{"formula": "bare (0001) β-Si₃N₄", "case": "surface Si atom (bonded to 3 N, and to O of the adsorbate; 0.3 Å below the adsorbate-free surface's top heavy atom) beside intact adsorbed Ti(OiPr)4, coverage 0.67 per nm²", "xc": "PBEsol ΔSCF on r2SCAN+rVV10 geometries", "remark": "its lab check passed, but had no case like this; the surface is metastable, as it has a lower form", "Si 2p3/2 binding energy (referenced to the vacuum level of the adsorbate-free surface, calibrated to one measured line) [eV]": 107.51, "XPS chemical shift of Si 2p3/2 from the substrate component [eV]": 0.78}
{"formula": "bare 4H-SiC(11-20)", "case": "surface Si atom (bonded to 3 C, and to N of the adsorbate; level with the adsorbate-free surface's top heavy atom) beside intact adsorbed pyridine, coverage 0.93 per nm²", "xc": "PBEsol ΔSCF on r2SCAN+rVV10 geometries", "Si 2p3/2 binding energy (referenced to the vacuum level of the adsorbate-free surface, calibrated to one measured line) [eV]": 105.25, "XPS chemical shift of Si 2p3/2 from the substrate component [eV]": -0.32}
{"formula": "bare Pt(111)", "case": "Si atom (in SiH3; bonded to 3 H, and to Pt of the surface) of the adsorbed product of the step SiH4 → SiH3* + H*, coverage 0.94 per nm²", "xc": "PBEsol ΔSCF on r2SCAN+rVV10 geometries", "remark": "its lab check passed, but had no case like this; the program warned about the relaxation's electronic state; the product may have lower forms", "Si 2p3/2 core-level binding energy relative to E_F (calibrated against one experimental peak) [eV]": 99.03}
{"formula": "α-cristobalite SiO₂(101) surface with 4.9 Cl atoms per nm²", "case": "surface Si atom (bonded to 3 O, and to C of the adsorbate; 2.3 Å below the adsorbate-free surface's top heavy atom) beside reacted AlMe2Cl (split into CH3AlCl2 (with Cl from the slab, on Cl) and CH3 (on Si)), coverage 0.61 per nm²", "xc": "r2SCAN ΔSCF on r2SCAN+rVV10 geometries", "remark": "its lab check passed, but had no case like this; other products may be lower", "Si 2p3/2 binding energy (referenced to the vacuum level of the adsorbate-free surface, calibrated to one measured line) [eV]": 108.20, "XPS chemical shift of Si 2p3/2 from the substrate component [eV]": -0.84, "initial-state Si 2p3/2 chemical shift referenced to the substrate signal [eV]": -0.77, "ΔBE_final(Si 2p3/2) vs. substrate peak [eV]": -0.07}